{"formula": "o-HfO2", "sg": "Pca21", "case": "yttrium–hydrogen defect pair (Y_Hf–H_i), in its lowest form at each charge", "xc": "DFT (r2SCAN)", "remark": "not checked against measurements", "relaxation volume (charge state +1, electron reservoir at the VBM) [Å^3]": 8.8, "defect relaxation volume in charge state +1 at EF = E_CBM [Å^3]": 10.5}
{"formula": "4H-CSi", "case": "fluorine–germanium defect pair (F_C–Ge_Si), in its lowest form at each charge", "xc": "DFT (r2SCAN)", "remark": "not checked against measurements", "Ω_rel at q = 0 [Å^3]": 8.8, "biaxial strain coefficient of the formation energy, (001) plane, tensile strain positive, charge state q = 0 [meV/%]": -102, "minimum ∂E_form/∂ε over orientations, uniaxial tension along [100] with lateral relaxation, charge state 0 [meV/%]": -101, "maximum ∂E_form/∂ε over orientations, uniaxial tension along [100] with lateral relaxation, charge state 0 [meV/%]": 75}
{"formula": "AlN (aluminum nitride)", "case": "carbon–zinc defect pair (C_N–Zn_Al), in its lowest form at each charge", "xc": "DD-r2SCAN", "remark": "the spin is unsure; not checked against measurements", "Ω_rel at q = 0 [Å^3]": 7.1, "biaxial strain coefficient of the formation energy, (001) plane, tensile strain positive, charge state q = 0 [meV/%]": -235, "dE_f/dε (uniaxial stress ∥ [100], tensile ε > 0, q = 0) [meV/%]": -84}
{"formula": "alpha-quartz GeO2", "sg": "P3121", "case": "interstitial F, in the lowest form on its migration path", "xc": "DFT (PBEsol)", "remark": "a rival form or path lies close; not checked against measurements", "relaxation volume (charge state +1, electron reservoir at the VBM) [Å^3]": 8.2, "defect relaxation volume in charge state +1 at EF = E_CBM [Å^3]": 13.2}